Compound	Space group	System	Method	Remark	Result
HfGeN2O	I4mm	on the lattice of HfZrN2O	LAK	-	near-Fermi-level density of states (DOS, window half-width ≈ 0.2 eV) 0.045 states/eV per atom
LaPd2Au4 intermetallic	I4/mmm	with the lattice vectors of SrPd2Au4	DFT (PBEsol)	-	near-Fermi-level density of states (DOS, window half-width ≈ 0.2 eV) 0.391 states/eV per atom
Ca2AgCd intermetallic	Fm-3m	with the lattice vectors of Ca2AgIn	DFT-LDA	-	near-Fermi-level density of states (DOS, window half-width ≈ 0.2 eV) 0.841 states/eV per atom; average Fermi velocity 5.474 10⁵ m/s
V2AlC MAX phase	-	under biaxial strain of -1.5% in the (11-20) plane, other dimensions fixed	DFT (r2SCAN)	-	near-Fermi-level density of states (DOS, window half-width ≈ 0.2 eV) 0.520 states/eV per atom; energy difference ΔE with respect to the unstrained lattice 7.964 meV per atom; average in-plane stress (tensile positive) -7.395 GPa
θ-TaN	P-6m2	-	hybrid DFT (HSE06)	-	near-Fermi-level density of states (DOS, window half-width ≈ 0.2 eV) 0.021 states/eV per atom
Cu3Ti	Fm-3m	-	DFT (PBEsol)	-	near-Fermi-level density of states (DOS, window half-width ≈ 0.2 eV) 0.728 states/eV per atom; average Fermi velocity 3.355 10⁵ m/s; shear modulus (VRH average) 45.11 GPa; polycrystalline Young's modulus (Hill) 123.8 GPa; polarization-averaged intraband plasma energy 4.308 eV; (ρλ)_avg over directions 10.13 10⁻¹⁶ Ω m²
VWRhPt intermetallic	Pmmm	[100]–[001] shear strain: +4.5%	DFT (PBEsol)	-	near-Fermi-level density of states (DOS, window half-width ≈ 0.2 eV) 0.553 states/eV per atom; average Fermi velocity 5.735 10⁵ m/s; energy difference ΔE with respect to the unstrained lattice 17.05 meV per atom; shear stress 8.672 GPa
Zr2Al intermetallic	I4/mcm	uniaxial [100] strain of +1.5%	rSCAN	-	near-Fermi-level density of states (DOS, window half-width ≈ 0.2 eV) 1.072 states/eV per atom
Cu3PS4	P-43m	-	rSCAN	-	near-Fermi-level density of states (DOS, window half-width ≈ 0.2 eV) 0.090 states/eV per atom
scandium zinc silicide (ScZn2Si)	P4/mmm	-	DFT-LDA	-	near-Fermi-level density of states (DOS, window half-width ≈ 0.2 eV) 0.257 states/eV per atom; average Fermi velocity 8.465 10⁵ m/s
copper zinc telluride (CuZn3Te4)	P-43m	-	PBEsol+D3(BJ)	-	near-Fermi-level density of states (DOS, window half-width ≈ 0.2 eV) 0.499 states/eV per atom
MgTiCuPt	F-43m	-	HISS	-	near-Fermi-level density of states (DOS, window half-width ≈ 0.2 eV) 0.549 states/eV per atom; average Fermi velocity 4.610 10⁵ m/s
CoCuAl4 intermetallic	R-3m	with the lattice vectors of PtCuAl4	optB86b-vdW	-	near-Fermi-level density of states (DOS, window half-width ≈ 0.2 eV) 0.510 states/eV per atom
zirconium copper germanide (Zr3Cu4Ge2)	P-62m	-	DFT-LDA	-	near-Fermi-level density of states (DOS, window half-width ≈ 0.2 eV) 0.360 states/eV per atom
Fe3CoMn2 intermetallic	P4/mmm	under 10 GPa	PBEsol+SOC	doubtful: the average over energy may be far from the value at the Fermi level itself, and can even change the other way	near-Fermi-level density of states (DOS, window half-width ≈ 0.2 eV) 1.276 states/eV per atom
Zr2PdPt3Al2 intermetallic	P3m1	with the lattice vectors of Zr2PdNi3Al2	hybrid DFT (HSE06)	-	near-Fermi-level density of states (DOS, window half-width ≈ 0.2 eV) 0.431 states/eV per atom
Sc2RuPd intermetallic	P4/mmm	-	DFT (r2SCAN)	-	near-Fermi-level density of states (DOS, window half-width ≈ 0.2 eV) 0.275 states/eV per atom; shear modulus (VRH average) 62.84 GPa; polycrystalline Young's modulus (Hill) 163.5 GPa; C11 248.1 GPa; C12 85.47 GPa; C13 83.09 GPa
iridium aluminum silicide (Ir2AlSi)	Fm-3m	-	DFT-LDA	-	near-Fermi-level density of states (DOS, window half-width ≈ 0.2 eV) 1.038 states/eV per atom; average Fermi velocity 2.726 10⁵ m/s
BaRhInSn	R3m	-	rev-vdW-DF2	-	near-Fermi-level density of states (DOS, window half-width ≈ 0.2 eV) 0.791 states/eV per atom; average Fermi velocity 3.925 10⁵ m/s
BaCa intermetallic	P63/mmc	-	DFT (r2SCAN)	-	near-Fermi-level density of states (DOS, window half-width ≈ 0.2 eV) 1.213 states/eV per atom; average Fermi velocity 2.592 10⁵ m/s; polarization-averaged intraband plasma energy 2.158 eV; ωp (basal plane) 2.236 eV; Drude ħω_p (c-axis component) 1.993 eV; (ρλ)_avg over directions 36.48 10⁻¹⁶ Ω m²
molybdenum nitride (Mo3N)	R-3c	with the lattice vectors of Ti3N	r2SCAN+SOC	-	near-Fermi-level density of states (DOS, window half-width ≈ 0.2 eV) 0.699 states/eV per atom
Nb2GeC MAX phase	P63/mmc	-	hybrid DFT (HSE06)	-	near-Fermi-level density of states (DOS, window half-width ≈ 0.2 eV) 0.279 states/eV per atom
TaB	Cmcm	+1.5% uniaxial strain along [001]	DFT-LDA	-	near-Fermi-level density of states (DOS, window half-width ≈ 0.2 eV) 0.210 states/eV per atom; average Fermi velocity 6.449 10⁵ m/s
HfGa2	Cmcm	-	hybrid DFT (HSE06)	-	near-Fermi-level density of states (DOS, window half-width ≈ 0.2 eV) 0.438 states/eV per atom
LiRuPdIn intermetallic	F-43m	-	HISS+SOC	-	near-Fermi-level density of states (DOS, window half-width ≈ 0.2 eV) 0.518 states/eV per atom; average Fermi velocity 6.866 10⁵ m/s
CaNiSn	P4/nmm	on the lattice of CaNiGe	DFT (PBEsol)	-	near-Fermi-level density of states (DOS, window half-width ≈ 0.2 eV) 0.688 states/eV per atom
ZnAl3 intermetallic	Cmmm	-	r2SCAN+SOC	-	near-Fermi-level density of states (DOS, window half-width ≈ 0.2 eV) 0.307 states/eV per atom; average Fermi velocity 12.65 10⁵ m/s
body-centered tetragonal In	-	-	hybrid DFT (HSE06)	-	near-Fermi-level density of states (DOS, window half-width ≈ 0.2 eV) 0.368 states/eV per atom; average Fermi velocity 18.20 10⁵ m/s
MgAlIn2 intermetallic	I-4m2	biaxially strained by -3% in the (001) plane	DFT-LDA	-	near-Fermi-level density of states (DOS, window half-width ≈ 0.2 eV) 0.401 states/eV per atom; average Fermi velocity 12.93 10⁵ m/s; average in-plane stress (tensile positive) -0.879 GPa
RhPdCuAl	F-43m	+1% biaxial strain in the (111) plane	r2SCAN+D3(BJ)	-	near-Fermi-level density of states (DOS, window half-width ≈ 0.2 eV) 0.256 states/eV per atom; average Fermi velocity 6.776 10⁵ m/s; energy difference ΔE with respect to the unstrained lattice 3.164 meV per atom; average in-plane stress (tensile positive) 3.825 GPa
MoPt2 intermetallic	Immm	uniaxial [100] strain of -1%	DFT-LDA	-	near-Fermi-level density of states (DOS, window half-width ≈ 0.2 eV) 0.631 states/eV per atom; average Fermi velocity 5.194 10⁵ m/s
TiIrRhPt intermetallic	Pmmm	uniaxial [100] strain of +3%	vdW-DF3-opt2	-	near-Fermi-level density of states (DOS, window half-width ≈ 0.2 eV) 0.548 states/eV per atom; average Fermi velocity 4.948 10⁵ m/s; energy difference ΔE with respect to the unstrained lattice 12.15 meV per atom; longitudinal stress in uniaxial tension (+) or compression (−) 8.909 GPa